Simulation summary

crystal & space group & system & method & net spin magnetic moment per cell [Bohr magnetons] & highest spin magnetic moment among all atomic sites [Bohr magnetons] \\
\hline
MnZnSnSe4 & Imma & aluminum atom occupying a zinc lattice site, 1-in-4 replacement & HSE12s & 19.54 & 4.628 \\